We ran r²SCAN+rVV10 shifted to the HSE06 gap on germanium(II) selenide (GeSe) in Cmcm and found that its a-axis refractive index at 589 nm is 8.70, its index of refraction along b at a wavelength of 589 nm is 4.00 and its index of refraction for c-polarized light (589 nm) is 8.25. When GeSe (Pnma) is measured, the refractive index is 4.25 (at 589 nm). When Be3Mn4Si3O12Te in P-43n is calculated with r²SCAN+U, the Mn-projected spin moment magnitude from a calculation with spin-orbit coupling is 4.12 Bohr magnetons. We ran r²SCAN shifted to the HSE06 gap on NaCuRhF6 in P4_2nm and found that its lowest photon energy with direct absorption coefficient α_dir ≥ 1 μm⁻¹ is 3.21 eV, its calculated onset energy in excess of the band gap Eg is 0.00 eV, its lowest photon energy with direct absorption coefficient α_dir ≥ 10 μm⁻¹ is 3.24 eV, its direct absorption coefficient at 589 nm is 0.00 per μm and its ideal solar conversion efficiency of a 0.5 micron thick PV cell without phonon-assisted absorption is 2.8 %. When Ca4GeI4 in C2/m is calculated with r²SCAN+rVV10, the average partial charge on calcium by Bader partitioning is 1.43 e, the average partial charge on germanium by Bader partitioning is -2.42 e and the average partial charge on iodine by Bader partitioning is -0.83 e.